First-principles data

1. Ta3WMo2 in P4/mmm, tetragonal, (1 1 0)-oriented surface, 4.5 Å film: GAM (remark: doubtful: it includes the strain energy of another functional's geometry) surface formation energy 3.4 J m-2
2. Cs2PbCrCl6 in I4/m, tetragonal, bismuth at the lead position (BiPb), 1 in 4: DFT-PBEsol length of lattice vector a 7.444 Å, c lattice constant 10.53 Å, average distance from the impurity site to the 6 nearest atoms 2.757 Å, per-atom volume change ΔV/V0 0.061 %
3. SrAuCuSi2 in I-4m2, (100) surface, 6.4 Å film: DFT-PBEsol surface formation energy 1.1 J m-2
4. Pb6STe5 in P-3m1, trigonal, (10-10)-oriented surface, 7.8 Å film: DFT-HSE06 IP 5.0 eV
5. Rh2NiZn3 in P-3m1, trigonal, (10-10)-oriented surface, 7.2 Å film: r²SCAN+rVV10 surface formation energy 2.4 J m-2
6. Zr2V3Ir in P6_3/mmc, hexagonal: PET-OMAD-S (machine-learned potential) C44 40.94 GPa, polycrystalline Poisson's ratio ν (Hill average) 0.401, longitudinal sound speed in the polycrystalline material 4.691 km s⁻¹, polycrystalline transverse sound velocity 1.910 km s⁻¹, Debye temperature (elastic) 255.8 K
7. Sc2ZrN2 in R-3m, rhombohedral, indium at the scandium position (InSc), 1 in 14: DFT-HSE06 near-Fermi-level density of states (DOS, window half-width ≈ 0.4 eV) 0.395 states/eV per atom
8. Nb2AuC in R3m, rhombohedral, (11-20)-oriented surface, 6.2 Å film: DFT-r2SCAN mean distance to the closest neighbouring atom 2.226 Å, separation of the film's two opposite outermost atomic planes 4.631 Å, minimum atomic pair distance r_min 2.039 Å